First-principles data

Cu, substitutional Al atom, on 1 of 27 sublattice sites
functional: DFT (PBE)
remark: doubtful
near-Fermi-level density of states (DOS, window half-width ≈ 0.4 eV): 0.336 states/eV per atom

WC-type VN
functional: SCAN
near-Fermi-level density of states (DOS, window half-width ≈ 0.4 eV): 0.169 states/eV per atom

AgMg₂ [I4/mmm], In-on-Mg substitution, on 1 of 18 sublattice sites
functional: r2SCAN meta-GGA
remark: doubtful
near-Fermi-level density of states (DOS, window half-width ≈ 0.4 eV): 0.236 states/eV per atom

NbZrHfN₃ [Fmm2]
functional: revPBE
near-Fermi-level density of states (DOS, window half-width ≈ 0.4 eV): 0.390 states/eV per atom

In₃NPAs [P3m1]
functional: DFT (PBEsol)
near-Fermi-level density of states (DOS, window half-width ≈ 0.4 eV): 0.113 states/eV per atom

NbHfCN [P6̄m2], neutral missing N atom, 32 atoms per supercell
functional: r2SCAN meta-GGA
near-Fermi-level density of states (DOS, window half-width ≈ 0.4 eV): 0.241 states/eV per atom

MgCuSn [F-43m]
functional: RPBE
near-Fermi-level density of states (DOS, window half-width ≈ 0.4 eV): 0.340 states/eV per atom

MoNbTe₄ [P6̄m2], Sb-on-Te substitution (next to 3 Mo), +2.4% equibiaxial strain parallel to (0001), Sb doping level 6.25%
functional: rev-vdW-DF2
remark: doubtful: the cells may differ in a second way, such as a distortion that only some of them made, so their differences needn't come from the stated change
near-Fermi-level density of states (DOS, window half-width ≈ 0.4 eV): 0.516 states/eV per atom